Calculated properties

NiVTi (space group I4mm, #107), cell parameters taken from TiNbNi by DFT-HSE06 → near-Fermi-level density of states (DOS, window half-width ≈ 0.2 eV) 0.437 states/eV per atom, mean Fermi velocity ⟨vF⟩ 3.749 10⁵ m/s
Ti4AsInN2 (space group P-6m2, #187), cell parameters taken from Ti4AuInN2 by HSEsol → calculated band gap Eg 0.0 eV